Q: What does PET-MAD-S 1.6 (machine-learned potential) give for Sr4IrPt3Si4 (I-42m, no. 121)?
A: The elastic Debye temperature θD is 167.3 K.

Task: estimate the DFT (PBEsol) result for Zr6GaBi2 (P-62m, no. 189).
Answer: elastic Debye temperature θD 298.3 K

Task: estimate the DFT (PBEsol) result for Na2AgCl3 (Immm, no. 71).
Answer: elastic Debye temperature θD 234.7 K

Task: estimate the PET-OMat-S (machine-learned potential) result for Ir3WO8 (Immm, no. 71).
Answer: elastic Debye temperature θD 437.8 K

Task: estimate the PET-OMat-S (machine-learned potential) result for Cr2MoCo5 (Cmmm, no. 65).
Answer: elastic Debye temperature θD 518.2 K

Task: estimate the DFT (PBEsol) result for ScHfCuGa (F-43m, no. 216).
Answer: elastic Debye temperature θD 294.4 K

Task: estimate the DFT (PBEsol) result for Zr2Ti3Ge4 (P2_1/c, no. 14).
Answer: elastic Debye temperature θD 483.9 K

Q: What does DFT (PBEsol) give for Pb5SSe2Te2 (C2/m, no. 12) (remark: doubtful: it relaxed to a cell whose proportions differ from the given one's by over 8%)?
A: The elastic Debye temperature θD is 200.0 K.

Task: estimate the PET-OMat-S (machine-learned potential) result for Ba2VSe4 (P2_1/m, no. 11).
Answer: elastic Debye temperature θD 158.2 K

Task: estimate the DFT (PBEsol) result for Y2Fe2CSi2 (C2/m, no. 12).
Answer: elastic Debye temperature θD 525.2 K

Task: estimate the PET-MAD-S 1.6 (machine-learned potential) result for In3Al2P3Sb2 (Cm, no. 8).
Answer: elastic Debye temperature θD 285.9 K

Q: What does r2SCAN meta-GGA give for Zn2Ge2P3As (C2)?
A: The elastic Debye temperature θD is 413.3 K.